PBEsol run on TaMo2VSi4 (Pmm2) finished: DOS within ~0.2 eV of EF = 0.583 states/eV per atom, polycrystalline shear modulus in the Voigt-Reuss-Hill approximation = 51.29 GPa, VRH Young's modulus = 141.6 GPa, Voigt-Reuss-Hill Poisson ratio ν_VRH = 0.380, polycrystalline longitudinal sound velocity = 5.851 km/s, transverse sound velocity vt of the polycrystalline aggregate = 2.572 km/s
vdW-DF3-opt1 run on TiZrSn2As2 (P4mm) finished: DOS within ~0.2 eV of EF = 0.488 states/eV per atom
HSEsol run on La3AuN3 (P4/mmm) finished: DOS within ~0.2 eV of EF = 0.220 states/eV per atom
PBEsol run on TaW3 (Immm), +2% biaxial strain parallel to (001), zero out-of-plane strain finished: DOS within ~0.2 eV of EF = 0.381 states/eV per atom, average vF = 7.528 10⁵ m/s, energy difference ΔE with respect to the unstrained lattice = 25.55 meV atom⁻¹, avg. in-plane stress (+ = tension) = 12.12 GPa
PBEsol run on SrLaAg2Si2 (P-3m1), with the lattice vectors of SrLaAg2Ge2 (remark: doubtful: it relaxed to a cell whose proportions differ from the given one's by over 8%) finished: DOS within ~0.2 eV of EF = 0.656 states/eV per atom
r2SCAN run on MnPd5 (P-62m) (remark: not the ground state) finished: DOS within ~0.2 eV of EF = 0.929 states/eV per atom, spin polarization near the Fermi level = -27.66 %, polycrystalline shear modulus in the Voigt-Reuss-Hill approximation = 51.93 GPa, VRH Young's modulus = 141.2 GPa, C11 = 242.3 GPa, C12 = 141.5 GPa
HSE12s+SOC run on W3VC2Si2 (P3m1), on the lattice of W3TiC2Si2 finished: DOS within ~0.2 eV of EF = 0.445 states/eV per atom
PBEsol run on Y2TeSe (P4mm), on the lattice of In2TeSe finished: DOS within ~0.2 eV of EF = 0.591 states/eV per atom, average vF = 5.130 10⁵ m/s, intraband plasma frequency ωp (isotropic average) = 4.222 eV, bare in-plane plasma frequency ωp,ab = 4.595 eV, Drude plasma energy ħω_p along the c axis = 3.354 eV, ρ0λ averaged over transport directions = 16.79 10⁻¹⁶ Ω m²
MS-PBEl run on TiCoPtCu (F-43m) finished: DOS within ~0.2 eV of EF = 0.363 states/eV per atom, average vF = 3.268 10⁵ m/s
r2SCAN+SOC run on Ti2Sn (P6_3/mmc), -3% isotropic strain within the (0001) plane finished: DOS within ~0.2 eV of EF = 0.468 states/eV per atom, energy difference ΔE with respect to the unstrained lattice = 35.00 meV atom⁻¹, avg. in-plane stress (+ = tension) = -10.98 GPa
MS1 run on Y2ZnPt3 (R-3m) finished: DOS within ~0.2 eV of EF = 0.457 states/eV per atom
OFR2 run on FeCr2S4 (C2/m), -1.6% biaxial strain in the (001) plane finished: DOS within ~0.2 eV of EF = 0.632 states/eV per atom
HSE06 run on Y2AgCu3 (P4mm) finished: DOS within ~0.2 eV of EF = 0.273 states/eV per atom
LDA run on CaCu2Zn2B (P4/mmm), on the lattice of CaRu2Zn2B finished: DOS within ~0.2 eV of EF = 0.276 states/eV per atom
PBEsol run on LiSnP (P6_3mc) finished: DOS within ~0.2 eV of EF = 0.302 states/eV per atom, C11 = 78.85 GPa, C12 = 83.42 GPa, C13 = 3.32 GPa, C33 = 70.06 GPa, C44 = 9.40 GPa
LDA run on ordered MoGe0.5Si1.5 (C2) finished: DOS within ~0.2 eV of EF = 0.262 states/eV per atom